Simulation summary

Task: estimate the PBE0-D3(BJ)//ωB97X-D3(BJ) result for the reactant complex of the gas-phase reaction Al(CH3)3 + cyclo[OSiH2OSiH2OSiH2] → Al(OSiH2OSiH2OSiH2CH3)(CH3)2 (singlet; second reactant: a molecular model of a siloxane ring of three Si; surface modeled: silica) (remark: not checked against measurements).
Answer: enthalpy at 298 K relative to the separated reactants -58.4 kJ/mol